Computed values

r2SCAN+rVV10 gives tricarbonyl(2,3-dimethylbutadiene)ruthenium adsorbed on a full inhibitor layer of (dimethylamino)trimethylsilane (bound by SiMe3(NMe2) + H* → SiC3H9* + C2H7N; 2.8 per nm²) on amorphous SiO2 surface bearing 4.1 OH groups per nm² (in-plane cell area 1.45 nm²) (remark: not checked against measurements; one patch of a glass that a learned potential made; the slab has a lower form) a molecular adsorption energy, E(surface + molecule) − E(surface) − E(molecule) of -0.56 eV.